compound & system & functional & remark & energy relative to the wurtzite-type (B4) structure [meV per formula unit] \\
\hline
sphalerite-type Al₀.₆₇Sc₀.₃₃N with B occupying 8.33% of the cation sublattice & stress-free, Al₂₈Sc₁₆B₄N₄₈ SQS supercell, one configuration & HSE06 on r²SCAN+rVV10 geometries & not checked against measurements & 123.9 \\